Simulation summary

crystal	space group	functional	result
Ag2SrGeTe4	I222, orthorhombic	r2SCAN+rVV10	mean Bader charge on silver atoms 0.14 e; mean Bader charge on strontium atoms 1.52 e; mean Bader charge on germanium atoms 0.44 e; mean Bader charge on tellurium atoms -0.56 e
PtNi6Cr2	C2/m, monoclinic	DFT (r2SCAN)	mean Bader charge on chromium atoms 0.92 e; mean Bader charge on nickel atoms -0.15 e; mean Bader charge on platinum atoms -0.94 e
FeHfF6	Immm	r2SCAN+U	total magnetic moment per atom 0.00 Bohr magnetons per atom
ScCuIn5	P4/mmm	DFT (r2SCAN)	shear modulus of elasticity 17.7 GPa; E 48.9 GPa; transverse contraction ratio 0.38; mass density 7.34 g/cm³; bulk modulus (K) 65.9 GPa; universal anisotropy 0.86